Calculated properties

Crystal; Symmetry; Method; Calculated electronic band gap [eV]; measured
Cd3 In1 Li1 Mg1 O6; C2/c, no. 15; HSE; 2.3; -
As1 Hf1 Si1; I4/mmm, no. 139; r²SCAN; 0.0; -
14H-SiC; P3m1, no. 156; GW (G0W0 from r2SCAN); 3.0; "SiC (6H): band gap 3.03 eV (indirect; same value listed for 0 K and room temperature)"
Ba4 Ga6 O13; I-43m, no. 217; HSE; 4.0; -